rhombohedral Zr$_{3}$TiFe$_{8}$ (#160) was studied in r²SCAN, where its shear elastic modulus equals 85 GPa and its modulus of elasticity equals 212 GPa. Within r²SCAN+rVV10, the (101) surface of Ga2SbSe (P4/mmm) (remark: perhaps lowered by a distortion) is found to have a surface energy per unit area of 0.48 J/m². Within r²SCAN, triclinic Ge$_{3}$Si$_{13}$(111) (#1) (remark: may be polar) is found to have a surface energy per unit area of 1.51 J/m². orthorhombic ScAsS (#62) was studied in r²SCAN, where its shear elastic modulus equals 40 GPa and its modulus of elasticity equals 97 GPa. tetragonal Hf$_{3}$Si$_{2}$ (#127) was studied in GGA-PBEsol, where its incompressibility equals 151 GPa. Y5BiTe5 (C2/m) was studied in r²SCAN+rVV10, where its computed bandgap equals 0.00 eV. Within r²SCAN, triclinic YMo$_{2}$Fe$_{5}$Co$_{5}$ (#2) is found to have an E$_{f}$ of 0.01 eV/atom. The (001) surface of HfPt3 (Pmmn) was studied in r²SCAN, where its surface energy per unit area equals 1.79 J/m². monoclinic BeSiO$_{3}$ (#4) was studied in r²SCAN+rVV10, where its E$_{f}$ equals -2.96 eV/atom. Within HSE06+D3, In4Sb3P (Pmm2) is found to have a computed bandgap of 0.46 eV. Within r²SCAN, cubic Y$_{8}$CoNi$_{8}$Bi$_{7}$(210) (#216) is found to have a surface energy per unit area of 1.22 J/m². P4O9 (R-3c) was studied in DD-r²SCANH, where its computed bandgap equals 9.04 eV. trigonal barium copper tin sulfide (#152) was studied in r²SCAN, where its electron band mass equals 0.19 m_0. tetragonal Mg$_{2}$TeSe (#122) was studied in r²SCAN+rVV10, where its equilibrium crystal shape (ECS) elongation equals 1, its Wulff shape flatness equals 1, its surface area fraction of the dominant form on the equilibrium crystal shape equals 64 %, its surface energy weighted by Wulff facet area fractions equals 0.542 J/m², its E$_{f}$ of a 5 nm nanoparticle equals -1.098 eV/atom and its Wulff crystal sphericity equals 0.91. Within r²SCAN, aluminum at an interstitial site (Al$_{\mathrm{i}}$) in monoclinic Ni$_{4}$GeSi$_{3}$ (#11) is found to have a net spin moment change of the simulation cell after inserting one aluminum atom of 0.00 μB. Within r²SCAN, LiNi9O10 (P-1) is found to have an incompressibility of 204 GPa.